Q: What does HSEsol give for Li2H6SeSO10 (P1) (-0.8% biaxial strain in the (010) plane)?
A: The computed electronic band gap is 6.07 eV.

Task: estimate the HSE06 result for KTlI₂ (P3̄m1, #164).
Answer: computed electronic band gap 3.51 eV

Task: estimate the r2SCAN result for SrTiO₃ (Pm3̄m, #221) (at the lattice parameters of SrSnO₃).
Answer: computed electronic band gap 1.99 eV
Experiment gives unstrained SrTiO3 (Pm-3m) a band gap of 3.2 eV (bulk).

Task: estimate the GW (G₀W₀@PBE) result for TiO2 (P42/nmc).
Answer: computed electronic band gap 3.79 eV
When TiO2 (anatase, I41/amd) is measured, the band gap is 3.2 eV.